r2SCAN meta-GGA predicts that Pb$_3$SnS$_3$Se (space group Pmmm, orthorhombic) has a density of 7.076 g/cm^3, an average distance from each atom to its closest neighbor of 2.968 Å, an a-axis lattice constant of 4.232 Å, a unit cell dimension b of 5.999 Å, a unit cell dimension c of 8.461 Å and an average distance d$_{avg}$ from Pb to the 6 nearest atoms of 3.002 Å.
r2SCAN meta-GGA predicts that ZnAlGa$_2$Fe$_8$ (space group P-1, triclinic) has a density of 7.670 g/cm^3, an average distance from each atom to its closest neighbor of 2.466 Å, an a-axis lattice constant of 4.814 Å, a unit cell dimension b of 4.823 Å, a unit cell dimension c of 6.498 Å and an average distance d$_{avg}$ from Al to the 14 nearest atoms of 2.675 Å.
r2SCAN meta-GGA predicts that cadmium hafnate (space group R-3, rhombohedral) has an a-axis lattice constant of 5.518 Å, a unit cell dimension c of 14.95 Å, a density of 8.567 g/cm^3 and an average distance from each atom to its closest neighbor of 2.081 Å.
r2SCAN meta-GGA predicts that Mg2Cd4S3Se3 (space group Cm) (on the lattice of Mg2Pb4S3Se3) (remark: without LO-TO splitting) has a highest optical phonon frequency at Γ of 306 cm^-1.
r2SCAN meta-GGA predicts that PtSrAs (space group I4$_1$md, tetragonal) has a c-axis electron-phonon resistivity at 300 K of 45.73 μΩ cm and an electron mean free path at 300 K of 5.408 nm.
DFT (PBEsol) gives BaPt2Zn2 (space group I4/mmm) an incompressibility of 94 GPa.
vdW-DF-C09 gives sodium nickelate (space group P2$_1$/c, monoclinic) a theoretical bandgap energy of 0.0 eV.
GFN1-xTB (tight binding) gives Al4NP3 (space group Amm2) (at 12 GPa) a mean atomic volume of 17 Å^3/atom.
DFT (PBEsol) predicts that Ir$_6$Lu$_2$YCa$_3$ (space group Cmmm, orthorhombic) has a Debye temperature from elastic wave velocities of 251.2 K.
r2SCAN meta-GGA gives BaSr5Se3Te3 (space group Cm) a density of 4.701 g/cm^3, an average distance from each atom to its closest neighbor of 3.198 Å, an a-axis lattice constant of 8.018 Å, a unit cell dimension b of 13.89 Å, a unit cell dimension c of 8.042 Å and an interaxial angle β in the conventional cell of 109.4 degrees.
DFT-LDA predicts that Zn6S3Te2Se (space group C2) has an orientationally averaged effective hole mass (harmonic average) of 0.247 m₀.
PET-OMat-S+D3(BJ) (machine-learned potential) predicts that Al$_5$In$_2$Sb$_7$ (space group I-4m2, tetragonal) has a lowest q = 0 optical phonon frequency ν$_{opt}$ (minus sign if imaginary) of 32.49 cm^-1, a mean κ$_{lat}$ (T = 300 K) of 10.64 W/(m K), a lattice thermal conductivity κ$_⊥$ (normal to c) at 300 K of 12.69 W/(m K) and an average lattice thermal conductivity of the isotopically pure crystal at 300 K of 10.70 W/(m K).
DFT-LDA predicts that YSi$_2$TaO$_8$ (space group I-4m2, tetragonal) has a CBM effective mass of 1.78 m₀.
r2SCAN-L gives AgCuNb (space group P6$_3$/mmc, hexagonal) a mean density of states in a window of roughly ±0.2 eV centred on E$_F$ of 0.333 states/eV per atom.
r2SCAN meta-GGA gives ordered KMgAs$_{0.5}$P$_{0.5}$ (space group P4mm, tetragonal) ((1,1) superlattice) a mean κ$_{lat}$ (T = 300 K) of 4.149 W/(m K), a lattice thermal conductivity κ$_⊥$ (normal to c) at 300 K of 5.302 W/(m K), a κ$_L$,c(300 K) of 1.845 W/(m K) and an average lattice thermal conductivity of the isotopically pure crystal at 300 K of 4.209 W/(m K).
DFT (PBEsol) gives Pb5HgSe6 (space group C2/m) an E$_f$ of -0.4 eV atom⁻¹.